{"compound": "orthorhombic W2IrPt", "space_group": "Pmm2", "system": "3/3 superlattice", "method": "r2SCAN", "density [g/cm³]": 20.73, "mean distance to the nearest neighbour [Å]": 2.722, "lattice constant a [Å]": 2.760, "lattice constant b [Å]": 13.42, "lattice constant c [Å]": 4.897, "mean distance from Pt to its 12 nearest neighbours [Å]": 2.785}
{"compound": "SrCaVO3", "space_group": "P2/c", "system": "2 + 2 superlattice", "method": "HSE06", "remark": "not the ground state", "density [g/cm³]": 4.715, "mean distance to the nearest neighbour [Å]": 2.290, "lattice constant a [Å]": 8.028, "lattice constant b [Å]": 6.784, "lattice constant c [Å]": 5.861, "β of the conventional cell [°]": 90.17}
{"compound": "rhombohedral Hf3Nb3Si2", "space_group": "R-3", "system": "2/2 superlattice", "method": "r2SCAN", "density [g/cm³]": 10.08, "mean distance to the nearest neighbour [Å]": 2.628, "lattice constant a [Å]": 7.412, "lattice constant c [Å]": 18.08, "mean distance from Nb to its 14 nearest neighbours [Å]": 3.028, "mean distance from Hf to its 14 nearest neighbours [Å]": 3.058}
{"compound": "rhombohedral Hf2Au2InGa", "space_group": "R3m", "system": "1/1 superlattice", "method": "r2SCAN", "density [g/cm³]": 12.30, "mean distance to the nearest neighbour [Å]": 2.698, "lattice constant a [Å]": 4.467, "lattice constant c [Å]": 21.92, "mean distance from In to its 4 nearest neighbours [Å]": 2.761, "mean distance from Ga to its 4 nearest neighbours [Å]": 2.714}
{"compound": "tetragonal Mn4Co2SnSi", "space_group": "P-4m2", "system": "2/2 superlattice", "method": "PBEsol", "remark": "doubtful", "density [g/cm³]": 8.464, "mean distance to the nearest neighbour [Å]": 2.464, "lattice constant a [Å]": 3.896, "lattice constant c [Å]": 12.52, "mean distance from Sn to its 8 nearest neighbours [Å]": 2.616, "mean distance from Si to its 8 nearest neighbours [Å]": 2.390}
{"compound": "hexagonal Cs2Zn2AsP", "space_group": "P-6m2", "system": "1/1 superlattice", "method": "PBEsol", "density [g/cm³]": 4.851, "mean distance to the nearest neighbour [Å]": 2.839, "lattice constant a [Å]": 4.154, "lattice constant c [Å]": 11.51, "mean distance from As to its 3 nearest neighbours [Å]": 2.399, "mean distance from P to its 3 nearest neighbours [Å]": 2.399}
{"compound": "trigonal YInN", "space_group": "P3m1", "system": "4/4 superlattice", "method": "r2SCAN", "density [g/cm³]": 6.411, "mean distance to the nearest neighbour [Å]": 2.398, "lattice constant a [Å]": 3.459, "lattice constant c [Å]": 21.78, "mean distance from In to its 3 nearest neighbours [Å]": 2.407, "mean distance from Y to its 3 nearest neighbours [Å]": 2.403}
{"compound": "tetragonal FeCo4", "space_group": "I4/m", "method": "PBEsol", "density [g/cm³]": 9.179, "mean distance to the nearest neighbour [Å]": 2.434, "lattice constant a [Å]": 5.507, "lattice constant c [Å]": 3.479, "mean distance from Co to its 12 nearest neighbours [Å]": 2.460}
{"compound": "Ta3Pt", "space_group": "Pm-3n", "method": "r2SCAN", "density [g/cm³]": 17.74, "mean distance to the nearest neighbour [Å]": 2.661, "lattice constant a [Å]": 5.169, "mean distance from Ta to its 14 nearest neighbours [Å]": 3.004}
{"compound": "monoclinic Ba4Cu3Ag3", "space_group": "P2/m", "system": "1/1 superlattice", "method": "r2SCAN", "density [g/cm³]": 5.634, "mean distance to the nearest neighbour [Å]": 3.038, "lattice constant a [Å]": 8.079, "lattice constant b [Å]": 4.645, "lattice constant c [Å]": 8.777, "β of the conventional cell [°]": 107.9}
{"compound": "Pd6AlIn", "space_group": "Fm-3m", "system": "1 + 1 superlattice", "method": "r2SCAN", "density [g/cm³]": 10.60, "mean distance to the nearest neighbour [Å]": 2.785, "lattice constant a [Å]": 7.877, "mean distance from In to its 12 nearest neighbours [Å]": 2.785, "mean distance from Al to its 12 nearest neighbours [Å]": 2.785}
{"compound": "monoclinic In4TeS", "space_group": "C2/m", "system": "2/2 superlattice", "method": "PBEsol", "density [g/cm³]": 6.367, "mean distance to the nearest neighbour [Å]": 2.870, "lattice constant a [Å]": 12.69, "lattice constant b [Å]": 4.181, "lattice constant c [Å]": 12.17, "β of the conventional cell [°]": 90.08}
{"compound": "cubic Ti6AgAu", "space_group": "F4_132", "system": "2/2 superlattice", "method": "r2SCAN", "density [g/cm³]": 7.398, "mean distance to the nearest neighbour [Å]": 2.627, "lattice constant a [Å]": 10.21, "mean distance from Au to its 12 nearest neighbours [Å]": 2.842, "mean distance from Ag to its 12 nearest neighbours [Å]": 2.863}
{"compound": "orthorhombic Pt10CdIn", "space_group": "Cmmm", "system": "2/2 superlattice", "method": "r2SCAN", "density [g/cm³]": 18.97, "mean distance to the nearest neighbour [Å]": 2.789, "lattice constant a [Å]": 4.017, "lattice constant b [Å]": 12.04, "lattice constant c [Å]": 15.77, "mean distance from In to its 12 nearest neighbours [Å]": 2.827}
{"compound": "orthorhombic SiGeO4", "space_group": "P222_1", "system": "2/2 superlattice", "method": "HSE06", "density [g/cm³]": 2.877, "mean distance to the nearest neighbour [Å]": 1.655, "lattice constant a [Å]": 5.045, "lattice constant b [Å]": 7.530, "lattice constant c [Å]": 5.006, "mean distance from Si to its 4 nearest neighbours [Å]": 1.619}
{"compound": "triclinic YLuBi2O8", "space_group": "P-1", "system": "2/2 superlattice", "method": "HSE06", "density [g/cm³]": 8.696, "lattice constant a [Å]": 6.603, "lattice constant b [Å]": 6.602, "lattice constant c [Å]": 7.762}
{"compound": "RbCsKCu3P2", "space_group": "R-3m", "system": "2 + 2 superlattice", "method": "HSE06", "density [g/cm³]": 3.947, "mean distance to the nearest neighbour [Å]": 2.748, "lattice constant a [Å]": 6.056, "lattice constant c [Å]": 40.54, "mean distance from K to its 14 nearest neighbours [Å]": 3.600, "mean distance from Cs to its 14 nearest neighbours [Å]": 3.621}
{"compound": "tetragonal La2CoPdGe4Si2", "space_group": "P4mm", "system": "1/1 superlattice", "method": "r2SCAN", "density [g/cm³]": 6.987, "mean distance to the nearest neighbour [Å]": 2.539, "lattice constant a [Å]": 4.382, "lattice constant c [Å]": 9.774, "mean distance from Pd to its 5 nearest neighbours [Å]": 2.477, "mean distance from Co to its 5 nearest neighbours [Å]": 2.359}
{"compound": "trigonal Mg2CrMoN4", "space_group": "P-3m1", "system": "2/2 superlattice", "method": "r2SCAN", "density [g/cm³]": 5.733, "mean distance to the nearest neighbour [Å]": 2.080, "lattice constant a [Å]": 2.856, "lattice constant c [Å]": 20.71, "mean distance from Mo to its 6 nearest neighbours [Å]": 2.100, "mean distance from Cr to its 6 nearest neighbours [Å]": 2.030}
{"compound": "orthorhombic In8TeSeS2", "space_group": "Pmm2", "system": "2/2 superlattice", "method": "r2SCAN", "density [g/cm³]": 6.111, "mean distance to the nearest neighbour [Å]": 2.878, "lattice constant a [Å]": 4.127, "lattice constant b [Å]": 6.109, "lattice constant c [Å]": 25.64, "mean distance from Se to its 6 nearest neighbours [Å]": 2.927}
{"compound": "Cu4Ge2Se3S3", "space_group": "Pmm2", "system": "2 + 2 superlattice", "method": "r2SCAN", "density [g/cm³]": 5.097, "mean distance to the nearest neighbour [Å]": 2.308, "lattice constant a [Å]": 3.872, "lattice constant b [Å]": 11.40, "lattice constant c [Å]": 10.81, "mean distance from S to its 4 nearest neighbours [Å]": 2.292}
{"compound": "LaCmBr6", "space_group": "P-6", "method": "PBEsol", "density [g/cm³]": 6.134, "mean distance to the nearest neighbour [Å]": 3.014, "lattice constant a [Å]": 7.894, "lattice constant c [Å]": 4.340, "mean distance from Br to its 3 nearest neighbours [Å]": 3.051}
{"compound": "orthorhombic ScCo2AlGa", "space_group": "Cmmm", "system": "1/1 superlattice", "method": "r2SCAN", "density [g/cm³]": 5.766, "mean distance to the nearest neighbour [Å]": 2.434, "lattice constant a [Å]": 5.619, "lattice constant b [Å]": 9.469, "lattice constant c [Å]": 5.619, "mean distance from Ga to its 5 nearest neighbours [Å]": 2.314}
{"compound": "tetragonal CaMgPb2P4", "space_group": "I-4", "system": "3/3 superlattice", "method": "HSE06", "density [g/cm³]": 4.396, "mean distance to the nearest neighbour [Å]": 2.620, "lattice constant a [Å]": 6.200, "lattice constant c [Å]": 35.54, "mean distance from Mg to its 4 nearest neighbours [Å]": 2.598, "mean distance from Ca to its 4 nearest neighbours [Å]": 2.784}
{"compound": "FeNiZn4CdAg", "space_group": "Pmmm", "system": "1 + 1 superlattice", "method": "PBEsol", "density [g/cm³]": 8.901, "mean distance to the nearest neighbour [Å]": 2.670, "lattice constant a [Å]": 3.727, "lattice constant b [Å]": 5.463, "lattice constant c [Å]": 5.463, "mean distance from Cd to its 12 nearest neighbours [Å]": 2.719}
{"compound": "orthorhombic Pb3SnSe2S2", "space_group": "Pmm2", "system": "1/1 superlattice", "method": "r2SCAN", "density [g/cm³]": 7.159, "mean distance to the nearest neighbour [Å]": 2.860, "lattice constant a [Å]": 4.271, "lattice constant b [Å]": 8.540, "lattice constant c [Å]": 6.121, "mean distance from S to its 6 nearest neighbours [Å]": 3.035}
{"compound": "CdHgSe2", "space_group": "P4/nmm", "system": "2 + 2 superlattice", "method": "r2SCAN", "density [g/cm³]": 8.315, "mean distance to the nearest neighbour [Å]": 2.836, "lattice constant a [Å]": 4.010, "lattice constant c [Å]": 11.70, "mean distance from Cd to its 6 nearest neighbours [Å]": 2.843, "mean distance from Hg to its 6 nearest neighbours [Å]": 2.888}
{"compound": "orthorhombic Mg3ZnS2Te2", "space_group": "Pmm2", "method": "HSE06", "density [g/cm³]": 3.537, "mean distance to the nearest neighbour [Å]": 2.514, "lattice constant a [Å]": 4.223, "lattice constant b [Å]": 8.545, "lattice constant c [Å]": 5.955, "mean distance from S to its 4 nearest neighbours [Å]": 2.482}
{"compound": "TaMoCu3Ni3", "space_group": "P3m1", "system": "2 + 2 superlattice", "method": "r2SCAN", "density [g/cm³]": 10.79, "mean distance to the nearest neighbour [Å]": 2.551, "lattice constant a [Å]": 5.209, "lattice constant c [Å]": 8.432, "mean distance from Mo to its 12 nearest neighbours [Å]": 2.598, "mean distance from Ta to its 12 nearest neighbours [Å]": 2.609}
{"compound": "tetragonal TiFe2Ga", "space_group": "P4/mmm", "method": "PBEsol", "density [g/cm³]": 7.955, "mean distance to the nearest neighbour [Å]": 2.491, "lattice constant a [Å]": 2.915, "lattice constant c [Å]": 5.634, "mean distance from Ga to its 8 nearest neighbours [Å]": 2.487}
{"compound": "trigonal Ir2Pb3", "space_group": "P-3m1", "method": "r2SCAN", "density [g/cm³]": 14.94, "mean distance to the nearest neighbour [Å]": 2.857, "lattice constant a [Å]": 4.600, "lattice constant c [Å]": 6.099, "mean distance from Pb to its 6 nearest neighbours [Å]": 2.944}
{"compound": "MoPdCoNiGe2", "space_group": "P4mm", "system": "1 + 1 superlattice", "method": "r2SCAN", "density [g/cm³]": 9.517, "mean distance to the nearest neighbour [Å]": 2.410, "lattice constant a [Å]": 3.642, "lattice constant c [Å]": 12.24, "mean distance from Ni to its 12 nearest neighbours [Å]": 2.591, "mean distance from Co to its 12 nearest neighbours [Å]": 2.563}